Simulation summary

crystal & system & theory & remark & log10 of the ZPE-corrected reverse rate constant in s⁻¹ at 125 °C & log10 of the ZPE-corrected reverse rate constant in s⁻¹ at 400 °C \\
\hline
threefold-coordinated Si with a dangling bond and three Si neighbours near the interface of SiO₂ with Si₀.₇₅Ge₀.₂₅(001) pseudomorphically strained to Si & 0.8 Å into the Si0.75Ge0.25 from interface 2, total charge 0, reaction: Si• + H2O → Si-OH + H & LC-ωPBE + transition-state theory with a kT/h prefactor & one path at one site in one model; the bonds that change differ from those named; the released atom ends up bonded, not free; not checked against measurements & 0.7 & 5.9 \\
dangling bond of N3≡Ga• type near the Si₃N₄ interface with both polar faces of Al₀.₂₅Ga₀.₇₅N & 0.6 Å into the Al0.25Ga0.75N from interface 1, the metal face, (0001), of Al0.25Ga0.75N against Si3N4, total charge 0, reaction: Ga• + H2O → Ga-OH + H & HISS + transition-state theory with a kT/h prefactor & one path at one site in one model; the bonds that change differ from those named; a higher saddle may be missing; the products have a lower arrangement; not checked against measurements & 3.3 & 7.5 \\
•Si≡O_3 centre near the polar-face 4H-SiC/SiO₂ interface & 4.6 Å into the amorphous SiO2 from interface 1, the Si face, (0001), of 4H-SiC against SiO2, total charge 0, reaction: Si• + NH3 → Si-NH2 + H & r2SCAN + transition-state theory with a kT/h prefactor & one path at one site in one model; the bonds that change differ from those named; not checked against measurements & 7.0 & 9.7 \\
near-interface Si dangling-bond defect (two Ge neighbors, one Si neighbor) in HfO₂/SiO₂/strained Si₀.₇₅Ge₀.₂₅(001) (lattice-matched in plane to Si) & 0.6 Å into the Si0.75Ge0.25 from interface 4, the lower (001) face of Si0.75Ge0.25 against SiO2, total charge +1, reaction: Si-H + H on an anion → bare Si + H2 & HSE06 + transition-state theory with a kT/h prefactor & one path at one site in one model; an end point may not be fully relaxed; the path dips below its end; this method missed its lab check & 6.5 & 9.3 \\